Rb2RuI6 [Fm-3m]; MACE-MPA-0 (machine-learned potential); ΔHf: -0.87 eV/atom
monoclinic ordered Sn0.25Si0.75 [No. 8]; PBEsol; average distance between Si and its 4 nearest neighbours: 2.443 Å; average distance between Sn and its 4 nearest neighbours: 2.572 Å
O6 Pt2 Sn1, neutral point defect Vac_O (next to 1 Pt and 2 Sn) in a sheet, supercell size: 27 atoms; PBEsol (remark: doubtful); electron affinity χ: 5.46 eV
cubic Ba2 Co1 O6 Re1 [No. 225], neutral point defect Co_Re, pure-element reservoirs, 40-atom supercell; vdW-DF2 (remark: not the ground state; doubtful: it includes the strain energy of another functional's geometry); E_f: 2.78 eV
monoclinic Al1 La2 Si1(100) [No. 11], slab thickness = 17.5 Å; OFR2; work function: 3.53 eV
half-Heusler MgPdSb [F-43m]; r2SCAN+SOC; electronic density of states near the Fermi level (within about 0.4 eV): 0.382 states/eV per atom
trigonal Mg2 S5 Se3 Zn6 [No. 156], point defect Ga_Zn (site 3 of 6), 1/18 substitution; DD-r2SCANH; computed maximum gap around the Fermi energy: 1.889 eV; computed highest occupied to lowest unoccupied eigenvalue gap: 0.000 eV
cubic F6 Fe1 Zr1 [No. 225], neutral point defect Vac_Fe, supercell size: 32 atoms; HSE06; M_tot per cell: 14 μ_B; maximum local spin moment: 4.217 μ_B
cubic Co2 Ga1 Ta1 [No. 225]; SCAN; magnetic moment: 0.50 μB per atom
B20 PtAl [No. 198], point defect Zn_Pt, 1/16 substitution; HSE06; electronic density of states near the Fermi level (within about 0.4 eV): 0.101 states/eV per atom
orthorhombic Ir1 Sn4(010) [No. 68], slab thickness = 11.5 Å; vdW-DF-cx (remark: doubtful: it includes the strain energy of another functional's geometry); surface energy σ: 0.88 J/m^2
CsCl-type YbIn, neutral point defect Xe_i, pure-element reservoirs, 32-atom supercell; MACE-MPA-0 (machine-learned potential); E_f: 0.68 eV